Computed values

crystal	space group	system	theory	remark	¹⁷O HFC principal value A_ii (lowest in magnitude) [MHz]	oxygen-17 hyperfine interaction tensor eigenvalue with the middle absolute value [MHz]	¹⁷O HFC principal value A_ii (greatest in magnitude) [MHz]	core contribution to the ¹⁷O Fermi contact term [MHz]
o-hafnia	Pca2₁	Mg_{Hf}-Si_{Hf} pair, charge -1, spin 1/2, about C1 symmetry, nucleus: O with 1 Mg at 2.03 Å and 2 Hf at 2.04 to 2.11 Å, 2.98 Å from the atom with the most spin	HSE06	this charge is never the stable one; the electron may be partly the host's own	-1.30	-1.36	-11.3	2.59
α-Al2O3	R-3c	Ca on Al's site next to Hf on Al's site, charge +1, spin 1/2, about C1 symmetry, nucleus: O with 4 Al at 1.84 to 1.98 Å, 2.79 Å from the atom with the most spin	HSE06	-	0.77	0.82	-12.0	3.37